{"compound": "Ga2NP", "space_group": "No. 115", "system": "at 8 GPa", "method": "PBE", "ΔV/V_0 [%]": -6.306}
{"compound": "Ba2O6SnTi", "space_group": "No. 123", "system": "at 8 GPa", "method": "PBEsol", "ΔV/V_0 [%]": -4.282}
{"compound": "Ag4Al5Cu", "space_group": "No. 187", "system": "at 1.5 GPa", "method": "PBEsol", "ΔV/V_0 [%]": -1.308}
{"compound": "NbReS2Se2", "space_group": "No. 160", "system": "at 1 GPa", "method": "PBE+D3(BJ)", "ΔV/V_0 [%]": -1.665}
{"compound": "O5Ta2", "space_group": "No. 139", "system": "at 3 GPa", "method": "PBE", "ΔV/V_0 [%]": -2.063}
{"compound": "Cd4Mg3Te8Zn", "space_group": "No. 119", "system": "at 0.5 GPa", "method": "PBEsol", "ΔV/V_0 [%]": -1.184}
{"compound": "24R-CSi", "system": "at 3 GPa", "method": "LDA", "ΔV/V_0 [%]": -1.276}
{"compound": "Li2NbO6Ta", "space_group": "No. 146", "system": "at 2.5 GPa", "method": "PBE", "ΔV/V_0 [%]": -3.037}
{"compound": "Hf2O9Pb3Zr", "space_group": "No. 123", "system": "at 2.5 GPa", "method": "LDA", "ΔV/V_0 [%]": -1.276}
{"compound": "GaBNP", "space_group": "P3m1", "system": "at 2 GPa", "method": "r2SCAN+rVV10", "ΔV/V_0 [%]": -3.944}
{"compound": "MoN2Nb", "space_group": "No. 187", "system": "at 20 GPa", "method": "PBEsol", "ΔV/V_0 [%]": -5.027}
{"compound": "AgSn2", "space_group": "No. 191", "system": "at 4 GPa", "method": "PBE", "ΔV/V_0 [%]": -6.279}
{"compound": "Hf5Sc", "space_group": "No. 189", "system": "at 2 GPa", "method": "PBE", "ΔV/V_0 [%]": -1.947}
{"compound": "Ga4LaPt4Y", "space_group": "No. 99", "system": "at 12 GPa", "method": "PBEsol", "ΔV/V_0 [%]": -7.003}
{"compound": "AlBGa2N4", "space_group": "No. 156", "system": "at 2 GPa", "method": "PBEsol", "ΔV/V_0 [%]": -0.909}
{"compound": "Ce3HfO8", "space_group": "No. 123", "system": "at 3 GPa", "method": "PBE", "ΔV/V_0 [%]": -1.507}